Calculated properties

1. malayaite (CaSnSiO5): HSE06 hybrid DFT calculated band gap 5.41 eV